First-principles data

Al-terminated L12 Al3Sc(100) with a flat, clean surface, A = 134 Å² per surface cell by r²SCAN + Boltzmann transport (remark: this method missed its lab check on pure metals) -> diffuse scattering fraction 1 - p (0 for specular scattering) 0.018, Δρ·d per surface, thick-film limit 0.49 μΩ cm nm, unrelaxed 1 − p, with p the Fuchs specularity parameter (0 for specular reflection) 0.022, fully diffuse value of one surface's contribution to (ρ − ρ_0)d in a thick film 26.80 μΩ cm nm
BaSb2 (space group P21/m), after r2SCAN structural relaxation, unit cell with b < a < c by DFT (r2SCAN) (remark: without dispersion, so weakly bound layers or chains may lie too far apart; its Fermi surface is small, so slight doping could change this greatly) -> v_F (Fermi-surface average) 3.41 ×10⁵ m/s
Cu adatom on freestanding 1H-MoS2 (monolayer) with one Mo atom substituted by Nb, adsorption configuration, supercell of 81 atoms excluding the adatom by r²SCAN+rVV10 -> energy of the highest occupied state referenced to the atom-side vacuum level -5.86 eV, E_LUMO − E_vac (atom side) -4.12 eV
P42/nmc tetragonal HfO2, Ca on 6.25% of cation sites, compensating O vacancies on 3.12% of O sites, epitaxially strained to the (001) plane of the polar phase at +2% biaxial strain, in its own lowest-energy orientation, single Hf30Ca2O62 SQS by DFT (r2SCAN) (remark: not checked against measurements; the tetragonal cell is distorted, and is tetragonal only on average) -> smallest pseudocubic lattice constant 5.044 Å, b_pc (a_pc ≤ b_pc ≤ c_pc) 5.135 Å, longest pseudocubic lattice parameter 5.362 Å
m-phase ZrO2 (P21/c), Sc dopant at 6.25% of cation sites, O vacancies at 1.56% (charge-compensating) and 1.56% (uncompensated) of O sites, relaxed lattice parameters and positions (zero stress), one Zr30Sc2O62 SQS, no configurational averaging by r²SCAN+rVV10 (remark: not checked against measurements) -> energy relative to the polar orthorhombic Pca2_1 phase -28.6 meV per formula unit
Sc-substituted AlN in the zinc blende structure, with a Sc cation site fraction of 16.7%, relaxed lattice parameters and positions (zero stress), one Al40Sc8N48 SQS, no configurational averaging by r²SCAN+rVV10 -> mean Bader net atomic charge on aluminum 2.49 e, mean Bader net atomic charge on scandium 1.87 e, mean Bader net atomic charge on nitrogen -2.38 e
water-solvated [Ti(C7H4O3)(OH)2(H2O)2] complex, distorted octahedral, singlet, ligand bound by 1 carboxyl O and 1 phenolic O; ligand, in any protonation state: salicylate by ωB97M-V/SMD//B3LYP-D4 with no outer waters -> Wiberg bond order from Ti to the ligand's phenolic O 0.67, Wiberg bond order between titanium and the coordinated carboxyl oxygen 0.64, lowest Ti–OH Wiberg bond index 0.99, WBI_max(Ti–OH) 1.03, lowest Ti–OH2 Wiberg bond index 0.22, max. WBI(Ti–OH2) 0.31
W at the coincidence boundary between Ru (0001) and hexagonal wurtzite AlN (000-1) terminated by N, 1 solute per 0.76 nm², 4:3 surface unit cell match, twist angle 30°, AlN strain 0.5% and 0.5% by DFT (r2SCAN) (remark: this method missed its lab check; an idealized interface, with no sites tried inside the AlN; includes a transfer of charge that parted faces wouldn't have) -> solute-induced change in the work of separation per solute atom in the Rice-Wang model, solute on the AlN side after fracture (negative = embrittling) -0.87 eV, ΔW_sep/A, solute on the AlN fracture surface -0.18 J/m2
elementary step Co(C2H4)* + * → Co* + C2H4* on Co(0001) by harmonic transition-state theory on optB88-vdW//rev-vdW-DF2 (remark: the same calculation in rev-vdW-DF2 missed its lab check on barriers; the saddle has no imaginary mode on a rigid slab) -> log10 of the forward rate coefficient in s⁻¹ at 200 °C 7.9, log10 of the forward rate coefficient in s⁻¹ at 300 °C 8.5, log10 of the forward rate coefficient in s⁻¹ at 400 °C 8.9, log10(k_rev/s⁻¹) at 300 °C, per site at unit coverages 10.6
gaseous sulfuryl chloride (SO2Cl2), S atom (bonded to 2 O and 2 Cl), single molecule in vacuum by RPBE ΔSCF on r²SCAN+rVV10 geometries -> S 2p3/2 photoelectron peak position on a vacuum-referenced binding-energy scale calibrated with one experimental line 175.57 eV, S 2p3/2 XPS peak shift in binding energy, referenced to S with 2 bonded H neighbours in H2S vapour 5.37 eV
a-HfO2 with a surface OH coverage of 6.7 per nm², reaction O-H* + Hf(NMe2)4 → O-Hf(NMe2)3* + HNMe2 (Hf(NMe2)4 = tetrakis(dimethylamido)hafnium) at a full inhibitor layer of acetylacetone (enol) (bound by Hacac + OH* → C5H7O2* + H2O; 3.3 per nm²), in-plane cell area 1.19 nm², pressure of the gas 10 Pa by transition-state theory on rev-vdW-DF2//r²SCAN+rVV10 (remark: not checked against measurements; a surface atom is drawn up, over an unknown barrier; from a constrained structure, not a true saddle; one patch of a glass that a learned potential made; the top may be a constrained point on the way into the layer; the true top may be higher; with estimated vibrations) -> lg(r_net / s⁻¹) per site, competing pathways excluded, T = 150 °C -24.6, lg(r_net / s⁻¹) per site, competing pathways excluded, T = 250 °C -20.9, lg(r_net / s⁻¹) per site, competing pathways excluded, T = 350 °C -18.4
Si(100)-(2×1), with one H on each dimer atom, adsorbed product of the step Si-H* + HfI4 → Si-HfI3* + HI, coverage 0.85 per nm² by r²SCAN on r²SCAN+rVV10 geometries (remark: the product may have lower forms) -> ΔE_vac relative to the adsorbate-free surface 0.04 eV
copper (space group Fm-3m), B–B interstitial–interstitial complex, periodic simulation cell of 108 sites by RPBE on rescaled r²SCAN geometries (remark: not checked against measurements; the lone B has another site of nearly the same energy; the interaction reaches far, so further shells and periodic images may matter) -> binding energy of the lowest-energy configuration found (positive = attractive) 0.375 eV
gaseous FeBr2(CO), name: dibromo(carbonyl)iron by ωB97M-V//ωB97X-D3(BJ) (remark: not checked against measurements) -> adiabatic IP 9.43 eV, AEA 2.45 eV, anion vertical electron detachment energy (VEDE) 3.16 eV
amorphous form of InGaZnO4, O atom (of a hydroxyl; neighbours Ga at 1.96 Å (which has 5 O), Zn at 2.12 Å (4 O), In at 2.40 Å (5 O); H at 0.996 Å; 1.0 Å from the defect) at interstitial H (charge +1; as a hydroxyl; nearest metals Ga at 2.5 Å, Zn at 2.6 Å, Zn at 2.7 Å, In at 2.7 Å and Zn at 3.1 Å), spectrum broadened by 1 eV, photon energies calibrated using the experimental ZnO peak by LAK with a full core hole on r²SCAN geometries (remark: such values missed their lab check; a learned potential made the glass) -> O K-edge XANES onset energy at σ = 0.25 Mb 533.26 eV, centre of gravity of the oxygen K-edge X-ray absorption spectrum over 528–548 eV 539.56 eV, O K-edge XAS peak position (1st of 3 peaks) 536.7 eV, O K-edge XAS peak position (peak 2 of 3) 538.7 eV, E_peak (O K-edge absorption, peak 3 of 3) 543.8 eV
gas-phase dissociative electron attachment e⁻ + dmae → (CH3)2NCH2CH2 + O⁻, parent molecule: 2-dimethylaminoethoxyl radical by PBE0-D3(BJ)//ωB97X-D3(BJ) (remark: not checked against measurements) -> 0 K thermochemical threshold energy 2.72 eV
the gas-phase dissociation YCl2(SMe)⁻ → YCl2 + SMe⁻ by ωB97M-V//ωB97X-D3(BJ) (remark: not checked against measurements) -> ΔE of dissociation at 0 K 3.23 eV
bixbyite In2O3 (space group Ia-3), N on O's site next to N on O's site, charge +3, spin 1/2, about C1 symmetry, nucleus: In with 5 O at 2.09 to 2.20 Å and 1 N at 2.45 Å, 3.25 Å from the atom with the most spin by r²SCAN on HSE06 geometries (remark: the isotropic part lacks core polarization) -> ¹¹⁵In isotropic hyperfine constant 193 MHz, axial hyperfine parameter b for indium-115 (with A∥ = a + 2b) 16.9 MHz
the aqueous cleavage of the Si-N bond of Si(NH2)3-NHSi(NH2)3 (a cluster model of silicon nitride) by HF with H3O⁺, 3 further explicit waters, etchant at 1 mol/L, its parts already together, associative path by r²SCAN-D4/SMD//B3LYP-D4 (remark: this method missed its lab check) -> ΔG of the reactant complex vs. separated reactants (25 °C) -80.0 kJ mol⁻¹, Gibbs energy of activation Δ‡G for TS1 measured from the isolated reactants (formation of the Si-F bond, 25 °C) -59.6 kJ mol⁻¹, Gibbs energy change from the separated reactants to the first intermediate (adduct) at 25 °C -124.2 kJ mol⁻¹, G_rel of the 2nd TS (H transfer, 25 °C, reference: reactants at infinite separation) -108.6 kJ mol⁻¹, Gibbs free energy change from the separated reactants to the second intermediate, an adduct, at 25 °C -138.0 kJ mol⁻¹, free-energy change at 25 °C on going from the isolated reactants to the third transition state (formation of the Si-O bond) -84.1 kJ mol⁻¹
brookite-type TiO2 with 2 Nd on the Ti sublattice and 1 vacancy on the O sublattice per 16 formula units, most stable of the configurations tested, unstressed by DFT (PBEsol) (remark: the same calculation in r2SCAN+rVV10 missed its lab check; the rutile cell is partly reconstructed; the rutile cell can't hold a distortion that may lower it; the brookite cell is partly reconstructed; these methods wrongly put other TiO2 phases below rutile; the brookite cell's phonons weren't tested) -> energy relative to rutile -61.7 meV per formula unit
Yb-doped monoclinic ZrO2 (P21/c) with Yb on 12.5% of cation sites and charge-compensating vacancies on 3.12% of O sites, relaxed lattice parameters and positions (zero stress), one Zr28Yb4O62 SQS, no configurational averaging by HSE06 on r²SCAN+rVV10 geometries (remark: not checked against measurements; 4f levels left out) -> highest occupied state relative to that of the ferroelectric Pca2_1 phase (anion alignment) -0.03 eV, conduction band minimum relative to that of the polar Pca21 phase (aligned at the anions) -0.27 eV
a-Si3N4 surface bearing 4.3 NH2 groups and 4.3 NH groups per nm², HfI4 adsorbed, cell footprint 1.16 nm² by transition-state theory on HSE06-D3(BJ)//r²SCAN+rVV10 (remark: not checked against measurements; includes a surface proton's move; one patch of a glass that a learned potential made; the slab has a lower form) -> activation energy of non-dissociative desorption at 250 °C (Arrhenius) 2.77 eV, log10 k_des (k_des in s⁻¹) for desorption of the intact molecule at 150 °C -14.6, log10 k_des (k_des in s⁻¹) for desorption of the intact molecule at 250 °C -8.3, log10 k_des (k_des in s⁻¹) for desorption of the intact molecule at 350 °C -4.0, log10 k_des (k_des in s⁻¹) for desorption of the intact molecule at 450 °C -0.9
the reaction TiI4* → TiI3* + I* on Si-terminated C54-TiSi2(111) by rev-vdW-DF2 (remark: the saddle has no imaginary mode on a rigid slab; the saddle is mainly another motion than the bond's breaking) -> Ti-I separation at the saddle point for the dissociating bond 2.65 Å, net charge on the adsorbate at the saddle point (Bader partitioning) -0.39 e, ΔZPE‡ (forward) 0.00 eV
In-Ga-Zn oxide (amorphous, 3:1:1 metal atomic ratio), In atom (neighbours O at 2.05, 2.12, 2.18 and 2.19 Å; H at 1.72 Å; nearest metal In at 3.02 Å; 1.72 Å from the defect) at an O vacancy holding one H (charge 0; as H on metal; the missing O was bonded to 3 In and 1 Ga; nearest metals Ga at 1.6 Å, In at 2.3 Å, In at 2.5 Å, In at 3.6 Å and Ga at 3.8 Å) by HSE06 on r²SCAN geometries (remark: not checked against measurements; a learned potential made the glass; it may ionize in a larger cell; this method's Ga and In couplings were 30 to 70% too small in two measured radicals; the isotropic part lacks core polarization; this form is never the stable one in HSE06) -> isotropic hyperfine constant A_iso of ¹¹⁵In -122 MHz, smallest-magnitude eigenvalue of the In-115 hyperfine matrix -107 MHz, second-strongest principal hyperfine coupling to the indium-115 nucleus -126 MHz, principal hyperfine parameter A_ii of ¹¹⁵In (largest in magnitude) -132 MHz